Compound & Space group & Case & Functional & Remark & Result \\
\hline
Ni2Al3 & P-3m1, trigonal & free-standing 1 nm thick (11-20) film, thickness of 5 atomic planes & r2SCAN meta-GGA & not checked against measurements & formation energy per atom relative to the parent bulk crystal at 0 K 0.315 eV per atom; energy relative to bulk, normalised to the nominal surface area (T = 0 K) 1.87 J m-2 \\
MoP & P-6m2, hexagonal & free-standing 1.91 nm diameter [2-1-10] nanowire, 64 atoms/cell, cell formula Mo32P32 & PBEsol on rescaled r²SCAN geometries & not checked against measurements & formation energy per atom relative to the parent bulk crystal at 0 K 0.484 eV per atom; energy relative to bulk, normalised to the nominal surface area (T = 0 K) 2.60 J m-2 \\
Nb3Al & Pm-3n, cubic & free-standing 0.46 nm diameter [110] nanowire, 7 atoms/cell, cell formula Al2Nb5 & RPBE on rescaled r²SCAN geometries & not checked against measurements & excess energy with respect to bulk at 0 K with metallic aluminum as the reference for surplus atoms 2.003 eV per atom; surface energy per nominal area at 0 K (excess atoms referenced to Al metal) 2.07 J m-2 \\
Ru2Al3 & I4/mmm, tetragonal & free-standing 0.47 nm diameter [100] nanowire, 4 atoms/cell, cell formula Al2Ru2 & r2SCAN meta-GGA & not checked against measurements; magnetic here, unlike the bulk, perhaps spuriously & excess energy with respect to bulk at 0 K with metallic ruthenium as the reference for surplus atoms 1.883 eV per atom; surface energy per nominal area at 0 K (excess atoms referenced to Ru metal) 2.64 J m-2 \\